With DFT-LDA, we obtain for SrCu2As2 (#139) an electronic DOS in a window of about ±0.4 eV centered on the Fermi energy of 0.357 states/eV per atom.
With r2SCAN+D4, we obtain for the (010) AuAlAsBr surface (#9) (thickness t = 18.2 Å) an E_vac − E_VBM of 5.44 eV.
Calculations on HfNb2CN2 (#12) with MACE-MPA-0 (machine-learned potential) yield a volume per atom of 11.4 Å³ per atom.
Calculations on the (001) HfZrO4 surface (#4) (thickness t = 10.5 Å) with DFT (PBE) (remark: doubtful: it includes the strain energy of another functional's geometry) yield a γ_surf of 2.41 J/m^2.